Al4NP2As (space group Pmm2) was studied in PBEsol (remark: doubtful), where its average electron effective mass equals 0.21 m_0.